Calculated properties

When cubic Hg2NTi4 (Fd-3m) (non-spin-polarized) is calculated with r2SCAN+rVV10, the mass per unit volume is 9.31 g/cm3, the cohesive energy (E_coh) is 4.27 eV/atom and the density of states at the Fermi energy is 0.666 per eV per atom.
When monoclinic B8NbPd15 (Cm) is calculated with DFT-r2SCAN, the mass per unit volume is 9.56 g/cm3, the E_hull (compound itself excluded from the hull) is 98 meV atom⁻¹, the cohesive energy (E_coh) is 5.13 eV/atom and the density of states at the Fermi energy is 0.33 per eV per atom.
We ran DFT-r2SCAN on the (010) surface of triclinic Cs8F48H8Hg7Ru (P1) and found that its surface energy γ is 0.2 J m-2.
When the (113) surface of Pd8Sn2As (P4/mmm) is calculated with DFT-r2SCAN, the workfunction is 4.7 eV.
When the (001) surface of ZrNbAl6 (P4/mmm) is calculated with r2SCAN+rVV10, the surface energy γ is 2.2 J m-2.
When O on N's site in Sr3Co(CN)3 (P63/m) is calculated with the study of a defect in HSE06 (with r2SCAN+rVV10's lattice and size correction), the EA − E_VBM of the defect (HSE06) is 1.24 eV, the HSE06 energy separation between the deepest defect level and the nearest band edge is 0.60 eV and the dopant donor level below the CBM (HSE06) is 0.60 eV.
When orthorhombic CdCu8Ho8Pb7 (Fmm2) (non-spin-polarized) is calculated with DFT-r2SCAN, the cell volume per atom is 22 Å^3/atom.
When Tl_Zn in tetragonal ordered ZnGe0.5Si0.5P2 (I-4) is calculated with the study of a defect (r2SCAN, against HSE06's band edges), the defect formation enthalpy at mid-gap EF under the growth conditions most favourable to the defect is 0.78 eV and the mid-gap defect formation energy minimised over sites and allowed chemical potentials is 0.78 eV.
We ran DFT-r2SCAN on hexagonal Ge3Nb2Ti3 (P6_3/mcm) and found that its enthalpy of formation is -0.6 eV/atom.
We ran HSE06+D3 on BiSbTeSe2 (R3m) and found that its cell volume per atom is 28 Å^3/atom.
When orthorhombic Al3LaO7Sr (Cmm2) is calculated with DD-r2SCANH with spin-orbit coupling, the calculated E_gap is 7.8 eV.
When cubic NpO3Rb (Pm-3m) is calculated with r2SCAN+rVV10, the magnetic moment per atom is 0.0 μ_B/atom.